| crystal | system | functional | remark | adsorption energy before reaction (negative if bound) [eV] | reaction energy (from the separated reactants to the product) [eV] |
|---|---|---|---|---|---|
| β-Si3N4(0001) with 6.0 NH2 and 6.0 NH per nm² | etch step (*N)2(*NH)Si(CH3) + H2O(g) → (*N)2Si(CH3)(OH)···*NH2 (H2O adding across the Si-N back bond (to *NH)), 1.50 nm² cell | RPBE//r2SCAN+rVV10 | not checked against measurements | -0.07 | 1.89 |